According to r2SCAN, from the optical spectrum, cubic MgHfRh2 (space group Fm-3m, cubic) has a Drude plasma frequency of 3.16 eV. At the r2SCAN level, tetragonal K2AlF5 (space group P4/mmm, tetragonal) shows an ε_∞ of 1.81, a lowest zone-center optical phonon frequency of 99 cm⁻¹, a maximum zone-center phonon frequency with LO-TO splitting of 702 cm⁻¹, a combined spectral width of the hyperbolic regions of 261 cm⁻¹ and a lowest IR-active phonon frequency of 99 cm⁻¹. According to r2SCAN+rVV10, rhombohedral NaLi2AlF6 (space group R-3, rhombohedral) (remark: without LO-TO splitting) has an ω_max(Γ) of 611 cm⁻¹. According to r2SCAN+rVV10, orthorhombic PNCl2 (space group Cmc21, orthorhombic) has a theoretical density of 2.12 g/cc, an energy relative to competing phases of 6 meV/atom and a cohesive energy of the solid of 3.51 eV per atom. Experimentally, PNCl2 (orthorhombic, Pnma) has a density of 1.98 g/cm³. According to r2SCAN, RbNaSiF6 (space group F-43m) has a V/N of 14.5 Å^3/atom. At the r2SCAN level, NaBF4 (space group I-42m) shows a theoretical density of 2.64 g/cc, an energy relative to competing phases of 7 meV/atom and a cohesive energy of the solid of 4.97 eV per atom. As measured, NaBF4 (ferruccite, Cmcm) has a density of 2.511 g/cm³ (calculated from X-ray cell). According to PBEsol, orthorhombic Lu2Ir2B (space group Immm, orthorhombic) has a theoretical density of 14.65 g/cc and a total DOS at the Fermi energy of 0.45 per eV per atom. According to r2SCAN, hexagonal LuCuSn (space group P63mc, hexagonal) has a V/N of 20.4 Å^3/atom. According to r2SCAN, of the electrons alone, at long wavelengths, orthorhombic Na2SrSnS4 (space group Fmm2, orthorhombic) has an optical birefringence of 0.008 and a refractive index of 2.158. At the r2SCAN+rVV10 level, cubic Cs2SiI6 (space group Fm-3m, cubic) shows an E_f of -0.97 eV per atom. At the r2SCAN level, LiTcAl2 (space group Fm-3m) shows a theoretical density of 4.77 g/cc, a cohesive energy of the solid of 4.03 eV per atom and a total DOS at the Fermi energy of 0.368 per eV per atom. According to r2SCAN, tetragonal YbGa4 (space group I4/mmm, tetragonal) has an E_f of -0.42 eV per atom. At the r2SCAN level, tetragonal Mg4Ag3Bi (space group P4/mmm, tetragonal) shows a theoretical density of 6.47 g/cc, an energy relative to competing phases of 73 meV/atom, a cohesive energy of the solid of 2.38 eV per atom and a total DOS at the Fermi energy of 0.25 per eV per atom. According to r2SCAN, of the electrons alone, at long wavelengths, orthorhombic TlReO4 (space group Pnma, orthorhombic) has a refractive index of 1.821 and an optical birefringence of 0.031. According to r2SCAN, CuScSeS (space group C2/m) has a V/N of 19.6 Å^3/atom. At the HSE06 level, trigonal AlSn2TaO6 (space group P-31c, trigonal) shows a V/N of 17.5 Å^3/atom. According to r2SCAN, orthorhombic MgZnPI (space group Pna21, orthorhombic) has a theoretical density of 3.46 g/cc, an energy relative to competing phases of 89 meV/atom and a cohesive energy of the solid of 2.63 eV per atom. At the a learned potential, on a structure that the potential relaxed and DFT didn't level, orthorhombic Lu2Si2HI (space group Pmmn, orthorhombic) shows a MLIP-relaxed volume (no DFT relaxation) of 20.57 Å^3/atom, an energy of formation ΔE_f from a machine-learned interatomic potential at the geometry optimized with that potential rather than DFT of -0.790 eV per atom and a ML-potential decomposition energy (negative if stable, structure relaxed by the potential and not by DFT) of 81 meV/atom. According to GW (G0W0@r2SCAN), orthorhombic Ba(ClO2)2 (space group Imm2, orthorhombic) has a calculated energy gap of 5.11 eV. According to r2SCAN+rVV10, orthorhombic Zn(NH3)CN2 (space group P212121, orthorhombic) has an incompressibility of 24 GPa. At the r2SCAN level, orthorhombic Sr3TeO4Br2 (space group Amm2, orthorhombic) shows an electronic contribution to the dielectric constant from r2SCAN of 3.44. At the r2SCAN level, Ca2RhH4 (space group I4/mmm) shows a theoretical density of 3.41 g/cc, an energy relative to competing phases of 1 meV/atom, a cohesive energy of the solid of 3.36 eV per atom and a total DOS at the Fermi energy of 0.29 per eV per atom. According to r2SCAN, KB6 (space group Pm-3m) has a highest zone-centre vibrational wavenumber excluding the longitudinal-optical (LO) shift of 1229 cm⁻¹, a wavenumber of the softest optical phonon of 220 cm⁻¹ and a phonon ω_rms of 643 cm⁻¹. At the PBE level, Na3VPt4 (space group I-43m) shows a theoretical density of 10.64 g/cc, an energy relative to competing phases of 390 meV/atom, a cohesive energy of the solid of 3.80 eV per atom and a total DOS at the Fermi energy of 0.28 per eV per atom.